DFT results

When ordered Ge0.125Si0.875 (Cm) (-0.8% (001) biaxial strain) is calculated with Tersoff (force field), the softest optical mode frequency at q = 0 (negative if unstable) is 141.7 cm⁻¹.

We ran PBEsol on SrGaAlTeSe3 (Aem2) and found that its harmonic average of the effective mass of holes over crystal directions is 0.651 m₀, its VRH shear modulus G is 18.51 GPa, its Young's modulus (Voigt–Reuss–Hill average) is 46.34 GPa, its ν_VRH is 0.252 and its longitudinal acoustic velocity (polycrystalline average) is 3.436 km s⁻¹.

When chalcopyrite MgSiN2 (+1% (001) biaxial strain) is calculated with vdW-DF2, the E_strain is 1.275 meV/atom and the average in-plane stress (tensile positive) is 1.897 GPa.

When Zr3Si4C7 (R3m) is calculated with MACE-MPA-0 (machine-learned potential) (remark: without LO-TO splitting), the ω_max(Γ) is 765 cm⁻¹.